Calculated properties

[GGA-PBE] Ge3Sn4Si (space group Cm): energy of mixing from Ge3Si5 and Ge3Sn5 in the Cm structure = 32.80 meV/atom